- carborundum (Imm2), (001) in-plane biaxial strain of -1.5%: PBEsol lowest optical phonon at the zone centre (negative if imaginary) 297.1 cm⁻¹, mean lattice thermal conductivity at 300 K 253.3 W/(m K), mean lattice thermal conductivity at 300 K with a single isotope of each element 273.3 W/(m K); vs lab value: SiC (4H, P63mc): thermal conductivity = 4.9 W/(cm K) (very high purity, lightly n-type)
- RuPt (Pmmn): AM05 volume 14.0 Å³/atom